First-principles data

At the DFT (r2SCAN) level, orthorhombic Nb₂SrO₄ (No. 57) shows a distance to the next valence band of 0.35 eV.
According to r²SCAN+rVV10, triclinic Te₃Br (No. 2) has a distance to the next valence band of 0.41 eV.
At the DFT (r2SCAN) level, KZnBP2O8 (C2/c) shows a distance to the next valence band of 0.00 eV.
At the r²SCAN+rVV10 level, monoclinic Re₃CsS₄Br₂ (No. 14) shows a distance to the next valence band of 0.00 eV.
At the DFT (r2SCAN) level, cubic ThPtRa₂O₆ (No. 225) shows a distance to the next valence band of 0.00 eV.
According to r²SCAN+rVV10, orthorhombic InAuLa₂Te₅ (No. 36) has a distance to the next valence band of 0.00 eV.
At the DFT (r2SCAN) level, Sr3Y(BO3)3 (R-3) shows a distance to the next valence band of 0.00 eV.
At the DFT (r2SCAN) level, monoclinic LaBaBS₄ (No. 11) shows a distance to the next valence band of 0.14 eV.
According to r²SCAN+rVV10, orthorhombic In₅Ba₂P₅ (No. 62) has a distance to the next valence band of 0.00 eV.
At the r²SCAN+rVV10 level, triclinic C₂₂H₁₀N₈PtS₈ (No. 2) shows a distance to the next valence band of 0.89 eV.
According to DFT (r2SCAN), LaClF2 (Cmcm) has a distance to the next valence band of 0.42 eV.
According to DFT (r2SCAN), monoclinic monopotassium phosphoramidate (No. 14) has a distance to the next valence band of 0.00 eV.